TiN(001)–amorphous Al2O3–TiN(001) junction, mean line of the regular Al atoms 3 to 5.5 Å from the metal in the amorphous Al2O3 in a stack by PBEsol ΔSCF on r2SCAN geometries (remark: one small model of the interface; the stack has a lower, rebuilt form; the oxide's binding energies are probably too high) => Al 2p binding energy relative to the Fermi level, calibrated to one measured line 75.88 eV
Ti3AlC(001)–amorphous HfO2–Ti3AlC(001) junction, Al atom (bonded to 7 Ti at 2.68 to 2.92 Å and 1 Hf at 2.75 Å; 3.8 Å from the defect's centre; 0.3 Å into the electrode from the electrode's outer plane) at Si on Hf's site (3.2 Å into the amorphous HfO2 from the electrode's outer plane) in a stack by r2SCAN ΔSCF (remark: atoms' shifts narrowly missed their lab check; one small model of the interface; the stack's own moments are left out) => Al 2p binding energy relative to the Fermi level, calibrated to one measured line 71.51 eV